Simulation summary

| formula | space group | system | functional | remark | result | expt. |
|---|---|---|---|---|---|---|
| Al7P5As2 | Cm, monoclinic | In dopant on an Al site (site 6 of 7), 1/21 substitution | HSE06 | - | calculated width of the largest electronic gap close to EF 2.146 eV; calculated energy gap between occupied and unoccupied states 2.146 eV | - |
| Ra2ScSbO6 | Fm-3m, cubic | Hf dopant on a Sc site, 1/4 substitution | HSE06 | - | calculated width of the largest electronic gap close to EF 4.252 eV; calculated energy gap between occupied and unoccupied states 0.000 eV | - |
| Ga2AlSb3 | Pmm2, orthorhombic | Cd dopant on a Ga site (site 2 of 3), 1/8 substitution | HSE06 | - | calculated width of the largest electronic gap close to EF 0.640 eV; calculated energy gap between occupied and unoccupied states 0.000 eV | - |
| Ca4MgSe5 | R-3m | neutral O interstitial, 30-atom cell | HSE06 | - | calculated width of the largest electronic gap close to EF 3.066 eV; calculated energy gap between occupied and unoccupied states 3.066 eV | - |
| Rb3MgH5 | I4/mcm | - | MN15 | - | calculated width of the largest electronic gap close to EF 5.240 eV; calculated energy gap between occupied and unoccupied states 5.240 eV | - |
| KLiCd3O4 | Cm | - | AM05 | - | calculated width of the largest electronic gap close to EF 0.799 eV; calculated energy gap between occupied and unoccupied states 0.799 eV | - |
| Mg3Nb6O11 | P-3m1 | Se substituting for Mg (6-fold site), 1 in 6 | HSE06 | doubtful: a hybrid seldom loses a moment, so this one has probably kept a false state from its start | calculated width of the largest electronic gap close to EF 1.262 eV; calculated energy gap between occupied and unoccupied states 0.000 eV; M_tot per cell 0.000 Bohr magnetons; maximum site-projected spin moment 0.000 Bohr magnetons | - |
| ordered Sn0.1Si0.9 | I-4, tetragonal | - | HSE06 | - | calculated width of the largest electronic gap close to EF 1.146 eV; calculated energy gap between occupied and unoccupied states 1.146 eV | - |
| Sr3V2AsO7 | Cm, monoclinic | short dopant–dopant distance | r2SCAN-L | - | calculated width of the largest electronic gap close to EF 0.818 eV; calculated energy gap between occupied and unoccupied states 0.578 eV | - |
| Al7NAs6 | R3, rhombohedral | Mg dopant on an Al site (site 1 of 3), 1/21 substitution | AK13 | - | calculated width of the largest electronic gap close to EF 2.337 eV; calculated energy gap between occupied and unoccupied states 0.000 eV | - |
| 6H hexagonal perovskite Ba3SrTa2O9 | - | N dopant on an O site (5-fold site), 1/18 substitution | GW (G0W0 from r2SCAN) | - | calculated width of the largest electronic gap close to EF 2.413 eV; calculated energy gap between occupied and unoccupied states 2.230 eV | - |
| YScO3 | R3, rhombohedral | Ti dopant on a Sc site (site 2 of 2), 1/8 substitution | HSE06 | - | calculated width of the largest electronic gap close to EF 3.172 eV; calculated energy gap between occupied and unoccupied states 2.711 eV; M_tot per cell 1 Bohr magnetons; maximum site-projected spin moment 0.739 Bohr magnetons | YScO3 (phase not stated): band gap = 5.8 eV (film, co-sputtered on Ge) |